First-principles data

We ran PBE0-D3(BJ)//ωB97X-D3(BJ) on the gas-phase dissociative electron attachment e⁻ + PH2Et → PHEt + H⁻ (remark: not checked against measurements) and found that its thermodynamic threshold energy at 0 K is 2.73 eV.

We ran r2SCAN-D4//ωB97X-D3(BJ) on the fragmentation of an isolated Mo(CO)3(NH3) molecule into Mo(CO)3⁻ and NH3 upon electron attachment (remark: not checked against measurements) and found that its thermodynamic threshold energy at 0 K is -0.07 eV.

When the dissociative attachment of a free electron to MoH(CO) (gas phase, products Mo(CO)⁻ and H) is calculated with CCSD(T)//ωB97X-D3(BJ) (remark: not checked against measurements; a ground state's spin is unsure), the thermodynamic threshold energy at 0 K is 1.83 eV.

When dissociative ionization of gas-phase GeHFCl2 by electron impact to give GeHCl2⁺ + F + 2e⁻ is calculated with ωB97M-V//ωB97X-D3(BJ) (remark: not checked against measurements), the thermodynamic threshold energy at 0 K is 13.41 eV.